When Im-3m Nb(110) on C2/m Ga2O3(100) is calculated with r2SCAN+rVV10 with HSE06 band edges (remark: this method failed a lab check: a barrier's change between two metals on one substrate), the electron Schottky barrier is 0.11 eV and the hole Schottky barrier is 4.06 eV.

When Dy on 4H-SiC(0001) is calculated with DFT-r2SCAN, the areal energy density of the interface is 0.86 J m-2.

When the interface of SrSnO₃ with SrHfO₃ on a (001) LaInO₃ substrate is calculated with a dielectric-dependent hybrid + spin-orbit coupling (remark: this method failed a lab check: barrier for electrons), the conduction band offset E_c(SrHfO₃) − E_c(SrSnO₃) is 2.532 eV.

We ran r2SCAN+rVV10 on As(0001) [R3̄m] deposited on CdCl₂(0001) [R3̄m] and found that its d_min (film–substrate) is 3.77 Å and its interface dipole is 0.02 eV.